## Ga2O3 in the amorphous phase, O atom (neighbours Ga at 1.78 Å (which has 3 O), Ga at 1.92 Å (5 O), Ga at 1.94 Å (5 O); 3.02 Å from the defect) at an O vacancy holding one H (charge 0; as H on metal; the missing O was bonded to 3 Ga; nearest metals Ga at 1.1 Å, Ga at 1.8 Å, Ga at 3.0 Å, Ga at 3.5 Å and Ga at 3.7 Å)
LAK on r2SCAN geometries results
remark: not checked against measurements; a learned potential made the glass; this form is never the stable one in HSE06
isotropic ¹⁷O hyperfine coupling: -49.6 MHz
principal ¹⁷O hyperfine value (smallest in size): -35.2 MHz
principal ¹⁷O hyperfine value (middle in size): -35.8 MHz
principal ¹⁷O hyperfine value (largest in size): -77.9 MHz

## zinc-blende InP (F-43m), Rh on In's site
r2SCAN+rVV10 with HSE06 band edges results
remark: a charge may not be stable
highest stable charge: 2 e

## tetragonal HfSiO4 (I41/amd, #141), Si-on-Hf antisite defect (Si_Hf), charge +1, spin 1/2, about C1 symmetry, nucleus: O with 2 Si at 1.69 to 1.79 Å and 1 Hf at 2.52 Å, 2.64 Å from the atom with the most spin
DD-PBE0 on HSE06 geometries results
remark: a lower, rearranged state exists
isotropic ¹⁷O hyperfine coupling a: -8.97 MHz
axial ¹⁷O hyperfine coupling b (A∥ = a + 2b): -4.54 MHz
quadrupole coupling eQVzz/h of ¹⁷O: -6.39 MHz
net spin on the atom (in its Voronoi cell): 0.024 electrons

## solution-phase reaction HBr + GaCl2(AsH2)(H2O) → AsH3 + GaBrCl2(H2O) (solvent: water), undissociated molecules at 1 mol/L in pure water, no explicit solvent
PBE0-D3(BJ)/SMD//B3LYP-D4 results
remark: checked against only a few measurements
Gibbs energy of reaction at 25 °C: -56.0 kJ/mol

## SF4(ads) on surface-fluorinated monoclinic-phase HfO2(-111) with 18.3 F per 100 Å², coverage 0.76 per nm², reacted: split into SF3 (unbound) and F (on Hf), 1 S-F bond opened
HSE06-D3//r2SCAN+rVV10 results
remark: not checked against measurements; the surface is metastable, as it has a lower form; other products may be lower
reactive adsorption energy from the gas (negative if exothermic): -0.94 eV

## interstitial B at the coincidence interface of C54 TiSi2(001) with Ti-terminated TiN(111), one solute atom per 1.38 nm², matched at 7:19 surface cells, rotated by 4.2°, TiN strained by -3.1% and -3.6%, with a the shortest axis and c the longest
DFT (r2SCAN) results
remark: not checked against measurements; an idealized interface, with no sites tried inside the TiN; may not be fully relaxed; the host has moments that may be an artifact; the interface was relaxed in a higher electronic state; the conductor would break within itself first
free-surface segregation energy from an interstitial site in bulk TiSi2 (negative if bound) (solute on the TiSi2 fracture surface): -1.12 eV

## wurtzite AlN with In on 8.33% of the cation sites, (0001) film at +1% biaxial strain, one quasi-random Al44In4N48 cell
r2SCAN+rVV10 results
remark: this method missed its lab check
optical permittivity perpendicular to c: 4.42
optical permittivity along c: 4.58

## zinc oxide (ZnO), oxygen–zinc divacancy (V_O–V_Zn), in its lowest form at each charge
DD-r2SCAN results
remark: not checked against measurements
lowest principal value of the elastic dipole (positive if it expands the crystal) (charge +2, Fermi level at the valence band top): 12.3 eV
middle principal value of the elastic dipole (positive if it expands the crystal) (charge +2, Fermi level at the valence band top): 16.3 eV
highest principal value of the elastic dipole (positive if it expands the crystal) (charge +2, Fermi level at the valence band top): 17.2 eV

## V_O–H complex near the a-Al2O3/a-InGaZnO4 interface, 1.5 Å into the amorphous InGaZnO4 from interface 1
HISS results
remark: one site in one model; a nearby site is lower; a lower state of another sort isn't counted; a lower structure may be missing; the passivant doesn't stay bonded at the defect; not checked against measurements
binding energy (positive if bound) relative to a free H atom (Fermi level at the VBM of amorphous InGaZnO4): 6.40 eV
binding energy (positive if bound) relative to a free H atom (Fermi level at mid-gap of amorphous InGaZnO4): 4.62 eV

## 2×1-reconstructed Si(001), otherwise H-terminated, reaction SiH3CH3(g) → SiH3* + CH3* (dissociative adsorption; SiH3 goes to the Ge atom and CH3 to the Si atom) at the two atoms of one dimer (bare Si and bare Ge), 2.36 nm² cell
HSE06-D3(BJ)//r2SCAN+rVV10 results
remark: not checked against measurements
adsorption energy before reaction (negative if bound): -0.66 eV
reaction energy (from the separated reactants to the product): -2.31 eV

## slab model of the orthorhombic Pca21 ZrO2 (010) surface (free-standing, 2 cation layers), polar axis c, bare
PBEsol on r2SCAN+rVV10 geometries results
remark: not checked against measurements; the film left that phase as it relaxed, and what it became depends on the search
excess energy per surface area (mean of both faces, relative to the crystal): 1.261 J/m²
energy relative to the bulk monoclinic (P21/c) phase: 1107.1 meV per cation
magnitude of the difference between its faces' vacuum levels: 0.00 eV

## cubic Mo (Im-3m, #229), kink in a ledge lying along [001] on the (110) surface plane, unreconstructed, from the vicinal (14 7 -1) surface with kinks 10.9 Å apart and terraces 6.6 Å wide, for the Mo atom with 12 neighbours within 3.25 Å
DFT (PBEsol) results
outward displacement from the bulk site (normal to the vicinal surface): 0.02 Å
mean change in its bond lengths from the bulk: -0.5 %
centre of its occupied d states (relative to the Fermi level): -2.54 eV

## Hf0.5Zr0.5O2:Sr (3.12 cat%) in the monoclinic P21/c phase with compensating V_O on 1.56% of sites, clamped to the polar phase's (111) plane at -1% biaxial strain, in its own lowest orientation, one quasi-random Zr16Hf15SrO63 cell
HSE06 on r2SCAN+rVV10 geometries results
remark: not checked against measurements; the monoclinic phase is strongly distorted
theoretical band gap (counting any defect levels): 5.43 eV

## amorphous In-Zn-O with In:Zn = 1:3, 10 non-hydroxyl O atoms (those within 4 Å of the defect) at interstitial H (charge -1; as a hydroxyl; nearest metals Zn at 2.3 Å, Zn at 2.3 Å, Zn at 2.4 Å, Zn at 2.5 Å and Zn at 2.7 Å)
DFT (r2SCAN) results
remark: not checked against measurements; a learned potential made the glass; it may ionize in a larger cell; metals trap two of the electrons, and in HSE06 such forms are almost never as stable as charge +1; includes a lasting rearrangement of the glass; without the cell's charged background, about 0.2 eV higher per unit of positive charge
mean initial-state O 1s binding-energy shift (relative to the same atoms without the defect): -0.14 eV

## wurtzite-type AlN with gadolinium substituted on 33.3% of the cation sites, (0001) film at -3% biaxial strain, one quasi-random Al32Gd16N48 cell, single domain
r2SCAN+rVV10 results
clamped-ion piezoelectric constant e33: -0.75 C/m²
internal-strain part of the piezoelectric constant e33: 1.76 C/m²
clamped-ion elastic constant C33: 389 GPa

## Si in place of one Ru atom 2.3 Å below the stepped Ru(10-15) surface
rev-vdW-DF2 results
height of Si above the clean surface's top atoms: -2.36 Å
displacement of Si from the lattice site: 0.07 Å
distance from Si to the nearest Ru: 2.49 Å
Bader charge of Si: 0.62 e
largest displacement of a host atom: 0.14 Å